| formula | symmetry | case | functional | result | expt. |
|---|---|---|---|---|---|
| rock-salt zinc oxide | Fm-3m, cubic | +1.5% [001] uniaxial strain, lateral dimensions fixed | DFT-LDA | theoretical band gap 0.77 eV | unstrained ZnO (phase not stated): band gap 3.2 eV (near room temperature) |
| tetragonal MgHgS2 | I-42d, tetragonal | - | r2SCANh | mean atomic volume 24.1 Å3/atom | - |
| Ca4H6BrCl | C2/m | +1.5% biaxial strain in the (010) plane | DD-RSH-CAM | theoretical band gap 3.40 eV | - |
| trigonal Pd2In3 | P-3m1, trigonal | (0001) in-plane biaxial strain of -2.4%, no out-of-plane cell relaxation | optB86b-vdW | N(E) within ~0.2 eV of EF 0.283 states/eV per atom | - |
| LaPtBiO6 | P312 | - | HSE06 hybrid DFT | theoretical minimum direct energy gap 3.422 eV; direction-averaged hole mass mh (harmonic mean) 1.993 mₑ | - |
| tetragonal YRh2NiB | P4/mmm, tetragonal | +2% [100] uniaxial strain, lateral dimensions fixed | r2SCAN meta-GGA | theoretical band gap 0.00 eV | - |
| tetragonal RbAgZnO2 | I4mm, tetragonal | - | SevenNet-l3i5 (machine-learned potential) | mean atomic volume 19.5 Å3/atom | - |
| rhombohedral AuCd2Ga | R3m, rhombohedral | - | AM05 | mean atomic volume 21.3 Å3/atom | - |